Computed values

We ran HSE06 on LuMg5Pd3Zn3 [Imm2] and found that its heat of formation is -0.5 eV per atom.

When Ba2FeAgO6 [Fm-3m] is calculated with CHGNet 0.3.0 (machine-learned potential) (remark: not the ground state), the lowest ω_opt(Γ) (< 0 if imaginary) is -77.22 cm^-1.

We ran LDA on Sr2AuO4 [I4/mmm] and found that its c33 is 297.8 GPa, its c44 is 51.32 GPa, its polycrystalline Poisson's ratio ν (Hill average) is 0.302, its polycrystalline P-wave velocity is 5.518 km/s, its isotropic aggregate VS is 2.940 km/s and its Debye temperature from elastic constants is 403.1 K.

When Pb3GeS3Se [R3m] is calculated with HSE06, the volume is 26 Å³ per atom.

When fergusonite LuNbO4 [C2/c] is calculated with r2SCAN, the calculated lowest direct bandgap is 4.181 eV.

We ran LDA on AuAlS2 [R-3m] and found that its c13 is 60.00 GPa, its c33 is 374.3 GPa, its c44 is 12.60 GPa, its polycrystalline Poisson's ratio ν (Hill average) is 0.346, its polycrystalline P-wave velocity is 4.579 km/s and its isotropic aggregate VS is 2.220 km/s.

We ran vdW-DF-C09 on NaYSeTe [R3m] and found that its hole eff. mass (directional harmonic avg.) is 0.374 m₀, its G_VRH is 26.65 GPa, its Young's modulus E in the Hill approximation is 65.81 GPa, its c11 is 86.62 GPa and its c12 is 23.10 GPa.

We ran PBEsol on Ca3La4O9 [R32] (remark: doubtful) and found that its hole eff. mass (directional harmonic avg.) is 2.556 m₀.

We ran PBEsol on ScGeO [P4/nmm] and found that its directionally averaged bare plasma frequency is 5.461 eV, its ωp (basal plane) is 6.401 eV, its c-axis unscreened plasma energy is 2.743 eV, its ρ0λ averaged over transport directions is 10.97 10⁻¹⁶ Ω m², its in-plane ρλ product is 8.217 10⁻¹⁶ Ω m² and its ρλ figure of merit for c-axis transport is 33.39 10⁻¹⁶ Ω m².

We ran HSE06 on Ti3ReNi2 [P4/mmm] (uniaxial strain ∥ [100]: +3%) and found that its volume is 14 Å³ per atom.

When B3PAsSb [Imm2] is calculated with PBEsol, the heat of formation is 0.1 eV per atom.

When CuAu-I ordered InGaAs2 [P-4m2] (+1% uniaxial strain along [001]) is calculated with r2SCAN, the unit cell dimension a is 4.141 Å, the unit-cell parameter c is 5.977 Å, the mass density is 5.417 g/cc, the ⟨dNN⟩ is 2.521 Å, the minimum first-shell coordination distance d_min of In is 2.624 Å and the largest In–ligand distance in the first coordination shell is 2.624 Å.

When PdGeS4 [P-1] is calculated with DSH, the calculated band gap is 1.1 eV.

We ran PBEsol on Hf2WPd [P4/mmm] and found that its DOS within ~0.2 eV of EF is 0.662 states/eV per atom, its avg. Fermi velocity vF is 4.462 10⁵ m/s, its G_VRH is 64.88 GPa, its Young's modulus E in the Hill approximation is 173.2 GPa, its c11 is 255.9 GPa and its c12 is 152.3 GPa.

When ScGa4AlSb6 [P3m1] is calculated with PET-OMAD-S (machine-learned potential), the heat of formation is -0.2 eV per atom.

When KCd2InTe4 [I-42m] is calculated with MS1, the volume is 40 Å³ per atom.

When MgCu2Zn2O5 [R3m] (lattice parameters set to MgCd2Zn2O5 values) is calculated with PBEsol+DMFT, the maximum long-time d-shell magnetic moment in the paramagnetic phase is 0.963 μ_B and the maximum equal-time d-shell moment is 0.984 μ_B.

We ran r2SCAN on BaSr2HfSn2O9 [P3m1] and found that its mass density is 6.999 g/cc, its ⟨dNN⟩ is 2.204 Å, its unit cell dimension a is 5.802 Å, its unit-cell parameter c is 7.100 Å and its ⟨d⟩ from the Hf site to its 6 NNs is 2.061 Å.

We ran r2SCAN on Ta2ZnAl [Amm2] (+3% biaxial (001) strain at constant perpendicular cell length) (remark: without LO-TO splitting) and found that its highest-frequency Γ mode without LO–TO splitting is 349 cm^-1.

When Co4FeRu3 [Im-3m] is calculated with HSE06, the lowest ω_opt(Γ) (< 0 if imaginary) is 139.1 cm^-1.

When Ga3In2As4Sb [Cm] is calculated with LDA, the volume is 25 Å³ per atom.

We ran LDA on LaPt2GaGe [I4mm] and found that its DOS within ~0.2 eV of EF is 0.770 states/eV per atom.

When Mo2GeN [P6_3/mmc] is calculated with r2SCAN, the DOS within ~0.2 eV of EF is 1.063 states/eV per atom.

We ran PBEsol on CaCdOTe [P6_3mc] and found that its lowest ω_opt(Γ) (< 0 if imaginary) is 39.05 cm^-1.